DFT results

DFT-PBEsol run on supported Ti_6 cluster on bare RuAl(110), no reaction with the surface (remark: the same calculation in r2SCAN+rVV10 missed its lab check) finished: ΔE(upright or heaped − flat-lying) = 2.43 eV
DFT-PBEsol run on a 2-atom Re cluster on bare AlN(10-10), unreacted with the surface (remark: the same calculation in r2SCAN+rVV10 missed its lab check) finished: ΔE(upright or heaped − flat-lying) = 1.44 eV
rev-vdW-DF2 run on Ru_n cluster (n = 4) on silylated α-cristobalite SiO2(101) (OSiMe3 coverage 2.4 nm⁻², OH coverage 2.4 nm⁻²), no reaction with the surface (remark: the same calculation in r2SCAN+rVV10 missed its lab check; may include a change of the surface itself; an atom lies within the surface; the flat form isn't level) finished: ΔE(upright or heaped − flat-lying) = 0.10 eV
rev-vdW-DF2 run on Co_4 on hydroxylated m-HfO2(-111) (2.3 terminal and 2.3 bridging OH groups per nm²), no reaction with the surface (remark: the same calculation in r2SCAN+rVV10 missed its lab check) finished: ΔE(upright or heaped − flat-lying) = -0.57 eV
DFT-PBEsol run on Zn_4 on bare Si(100)-p(2×2) featuring buckled surface dimers, no passivation, no reaction with the surface (remark: the same calculation in r2SCAN+rVV10 missed its lab check) finished: ΔE(upright or heaped − flat-lying) = 0.47 eV
DFT-PBEsol run on a 2-atom Nb cluster on β-Si3N4(10-10) with 4.5 NH2 and 4.5 NH per nm², unreacted with the surface (remark: the same calculation in r2SCAN+rVV10 missed its lab check; may include a change of the surface itself; rests on an intact structure that is metastable against reacting with the surface; the flat form isn't level) finished: ΔE(upright or heaped − flat-lying) = -0.14 eV
DFT-PBEsol run on Bi_3 on single-layer WS2, no reaction with the surface (remark: the same calculation in r2SCAN+rVV10 missed its lab check) finished: ΔE(upright or heaped − flat-lying) = 0.18 eV
DFT-PBEsol run on Re_3 on single-layer MoSe2, no reaction with the surface (remark: the same calculation in r2SCAN+rVV10 missed its lab check; rests on an intact structure that is metastable against reacting with the surface) finished: ΔE(upright or heaped − flat-lying) = -1.57 eV
r2SCAN+rVV10 run on Fe ad-cluster of 4 atoms on Ir(111), no reaction with the surface (remark: this method missed its lab check) finished: ΔE(upright or heaped − flat-lying) = 1.42 eV
r2SCAN+rVV10 run on supported Mn_5 cluster on bare TaC(100), no reaction with the surface (remark: this method missed its lab check) finished: ΔE(upright or heaped − flat-lying) = -0.04 eV
RPBE run on 3-atom Zn cluster supported on H-covered Ru(0001) (one full layer of H, all in fcc hollows), no reaction with the surface (remark: the same calculation in r2SCAN+rVV10 missed its lab check) finished: ΔE(upright or heaped − flat-lying) = -0.07 eV
DFT-PBEsol run on a 6-atom In cluster on bare GaAs(110), unreacted with the surface (remark: the same calculation in r2SCAN+rVV10 missed its lab check; the flat form isn't level) finished: ΔE(upright or heaped − flat-lying) = 0.56 eV
RPBE run on cluster of 6 tin atoms on adsorbate-free CoSi2(111) whose surface is a Si-Co-Si trilayer, no reaction with the surface (remark: the same calculation in r2SCAN+rVV10 missed its lab check; a larger cell may hold a lower, longer shape) finished: ΔE(upright or heaped − flat-lying) = 0.93 eV
rev-vdW-DF2 run on supported Fe_4 cluster on bare MgO(100), no reaction with the surface (remark: the same calculation in r2SCAN+rVV10 missed its lab check; a larger cell may hold a lower, longer shape) finished: ΔE(upright or heaped − flat-lying) = -0.52 eV
DFT-PBEsol run on Zn ad-cluster of 2 atoms on Al(111), no reaction with the surface (remark: the same calculation in r2SCAN+rVV10 missed its lab check) finished: ΔE(upright or heaped − flat-lying) = 0.75 eV
r2SCAN+rVV10 run on a 4-atom Fe cluster on TiN(111), with a full layer of F in the places of the next N, unreacted with the surface (remark: this method missed its lab check; rests on an intact structure that is metastable against reacting with the surface; an idealized termination) finished: ΔE(upright or heaped − flat-lying) = -0.35 eV
DFT-PBEsol run on Ni_4 on a bare (110)-oriented rutile TiO2 substrate, no reaction with the surface (remark: the same calculation in r2SCAN+rVV10 missed its lab check; depends on the slab's thickness) finished: ΔE(upright or heaped − flat-lying) = -0.25 eV
RPBE run on a 6-atom Mn cluster on Ta(110), unreacted with the surface (remark: the same calculation in r2SCAN+rVV10 missed its lab check; its magnetic state differs between methods) finished: ΔE(upright or heaped − flat-lying) = 1.00 eV
RPBE run on Bi ad-cluster of 4 atoms on Ag(111), no reaction with the surface (remark: the same calculation in r2SCAN+rVV10 missed its lab check) finished: ΔE(upright or heaped − flat-lying) = 0.91 eV